## Ga2Rh2Y (Cmme, #67), tin dopant on a gallium site (4-fold site), 1/12 substitution
r2SCAN meta-GGA results
unit-cell parameter a: 6.028 angstrom
lattice constant b: 6.018 angstrom
c lattice constant: 9.911 angstrom
average of the 4 shortest interatomic distances from the doping site: 2.607 angstrom
volumetric strain based on volume per atom: 1.343 %

## 16H polytype of cadmium iodide (P63mc, #186), two-dimensional crystal, 1L
PET-MAD-S 1.6+D3(BJ) (machine-learned potential) results
energy of cleavage: 0.22 J/m²

## CoHgC4N4Se4 (P1, #1), phosphorus dopant on a nitrogen site, 1/8 substitution
r2SCAN meta-GGA results
unit-cell parameter a: 5.193 angstrom
lattice constant b: 7.950 angstrom
c lattice constant: 8.664 angstrom
mean shortest interatomic distance from the doping site: 1.584 angstrom
volumetric strain based on volume per atom: 5.951 %

## V2ZnMg2O8 (C2/m, #12)
HSE06 hybrid DFT results
mean Mg–neighbor distance (6 nearest neighbors): 2.103 angstrom
mean Zn–neighbor distance (6 nearest neighbors): 2.119 angstrom

## ordered Sn0.5Ge0.5C4 (Cm, #8)
DFT (PBEsol) results
formation enthalpy: 0.91 eV per atom

## FeTi3N (Cmcm, #63), sulfur dopant on a nitrogen site, 1/6 substitution
r2SCAN meta-GGA results
electronic DOS in a window of about ±0.4 eV centered on the Fermi energy: 0.624 states/eV per atom

## scheelite-type calcium molybdate, hydrogen dopant on an oxygen site, 1/16 substitution
HSE06 hybrid DFT results
remark: doubtful: two programs disagree under PBEsol
highest spin moment of any atom: 0.475 Bohr magnetons

## Fe4VTa3P4 (Pm, #6)
AM05 results
remark: doubtful: it includes the strain energy of another functional's geometry
mixing energy relative to VFeP and TaFeP in the Pnma structure: 4.161 meV atom⁻¹